Calculated properties

[PBEsol on r2SCAN+rVV10 geometries] substrate-free HfO₂ film 6 cation layers thick, cut parallel to the (101) plane of the tetragonal P42/nmc crystal, indexed on a 3.6 × 3.6 × 5.2 Å cell, bare, doped with 1 Al for Hf and 1 interstitial H per 45 Å² cell, dopants in the outermost cation layer (remark: the same calculation in r2SCAN+rVV10 missed its lab check; includes the doped film's leaving its phase; the doped film is only metastable with the dopants in the middle): energy change on moving Al from the slab center to the given site (negative if downhill) = -1.981 eV per Al
[one-shot HSE06 on r2SCAN+rVV10 orbitals and geometries] substrate-free ZrO₂ film with a thickness of 6 cation layers, cut parallel to the (100) plane of the polar Pca21 crystal, polar axis c, 1×2 cell, bare, doped with 1 Al for Zr and 1 interstitial H per 51 Å² cell, dopants in the second cation layer (remark: the same calculation in r2SCAN+rVV10 missed its lab check; the doped film is only metastable; the doped film is only metastable with the dopants in the middle): energy change on moving Al from the slab center to the given site (negative if downhill) = -0.225 eV per Al